Task: estimate the r2SCAN meta-GGA result for Sr4Ti5Si4O22 [C2/m].
Answer: shear modulus of elasticity 64 GPa and E 168 GPa

Task: estimate the r2SCAN+rVV10 result for Ca2Al3O6F [P-1].
Answer: shear modulus of elasticity 49 GPa and E 126 GPa

Task: estimate the Boltzmann equation in r2SCAN+U result for Sr4SnN4 [P-1].
Answer: relative contribution of phonon coherences to the lattice thermal conductivity at room temperature (BTE, r2SCAN+U) 13.03 %, r2SCAN+U Boltzmann-transport phonon thermal conductivity anisotropy factor (highest/lowest direction) at room temperature 1.30, r2SCAN+U BTE phonon thermal conductivity κ_ph in the direction of poorest heat conduction at room temperature 2.45 W/m-K, mean relative phonon linewidth at room temperature (BTE, r2SCAN+U) 2.97 % and directionally averaged κ_L at room temperature (BTE, r2SCAN+U) 2.73 W/m-K

Task: estimate the r2SCAN+rVV10 result for KYTe2(10-17) surface [R-3m].
Answer: surface energy per unit area 0.46 J m-2

Task: estimate the r2SCAN+DMFT at 600 K, paramagnetic, with an assumed rate for phonons result for Cu2MnIn [Fm-3m] (double counting: following, bands: r2scan, kelvin: 600).
Answer: ρ (paramagnetic, DMFT, T = 600 K) 62.8 micro-ohm cm and DMFT thermopower in the paramagnetic state at 600 K 19 μV K⁻¹

Q: What does r2SCAN meta-GGA give for YAl7N8 [Cm]?
A: The volume per atom is 11.3 Å^3/atom.

Task: estimate the HSE06 with independent particles, at long wavelengths result for Ca2V3O8 [C2/m].
Answer: zero-frequency IPA birefringence from the HSE06 band structure 0.290 and static refractive index (HSE06, independent-particle approximation) 2.08

Q: What does Miller's rule for second-harmonic generation (r2SCAN's χ⁽²⁾, scaled to HSE06's gap) give for Hf7TiO16 [P1]?
A: The largest phase-matchable effective SHG coefficient at 1064 nm is 1.93 pm/V.

Task: estimate the r2SCAN meta-GGA result for SrPbO2(22-1) surface [C2/c].
Answer: surface energy per unit area 0.46 J m-2

Q: What does HSE06 hybrid DFT give for Hg3ZrSe2Cl6 [P21/c]?
A: The calculated energy gap is 3.82 eV.

Task: estimate the r2SCAN+rVV10 result for SnSe3(10-1) surface [P21/m].
Answer: workfunction 4.19 eV

Task: estimate the HSE06 hybrid DFT result for TiSn7O16 [Immm].
Answer: calculated energy gap 3.48 eV

Q: What does an optimally tuned hybrid with spin-orbit coupling give for MgZnO2 [Pmc21]?
A: The calculated energy gap is 5.05 eV.
Measurements on Mg0.5Zn0.5O (alloy) find a band gap of 4.5 eV (film).

Q: What does r2SCAN meta-GGA give for DyIr2Si2 [I4/mmm]?
A: The density is 12.26 g/cm^3, the energy above the convex hull of competing phases is -100 meV/atom and the DOS at E_F is 0.36 per eV per atom.

Task: estimate the r2SCAN, for the best-conducting or the mean polarisation result for Ca3Ag2Ge [P-3m1] (remark: above a zero of ε1 at 0.71 eV that is too damped to count).
Answer: lowest plasmon energy for the electric field along the most conductive direction or averaged over directions 11.25 eV

Q: What does r2SCAN meta-GGA give for MgSc2O4 [Pnma]?
A: The net magnetization is 0.00 μ_B/atom.

Q: What does r2SCAN+rVV10 give for CsAgZrTe3 [Cmc21]?
A: The volume per atom is 33.4 Å^3/atom.

Task: estimate the r2SCAN meta-GGA result for ScPt2Si(110) surface [Cmcm].
Answer: surface energy per unit area 1.82 J m-2

Task: estimate the DFT (PBEsol) result for CaMnSiO4 [Pnma] (temperature: 300).
Answer: four-phonon scattering fraction for heat-carrying phonons at room temperature (BTE, PBEsol) 8.7 % and thermal-conductivity-weighted median phonon mean free path Λ_50 at room temperature (Boltzmann transport, PBEsol) 21.5 nm

Task: estimate the HSE06 hybrid DFT result for CoSeCl [C2/m].
Answer: calculated energy gap 2.14 eV

Task: estimate the r2SCANh result for MgZnTi2O6 [R3].
Answer: volume per atom 10.2 Å^3/atom

Q: What does r2SCAN+rVV10 give for BaCu2O2 [I41/amd]?
A: The calculated E_P at the smallest direct gap is 0.00 eV.

Q: What does r2SCAN meta-GGA give for CaIr2GaSi(103) surface [P4/nmm]?
A: The workfunction is 4.18 eV.

Task: estimate the r2SCAN+rVV10, from the optical spectrum result for HfTi2N2 [Immm].
Answer: intraband plasma energy ħω_p 4.13 eV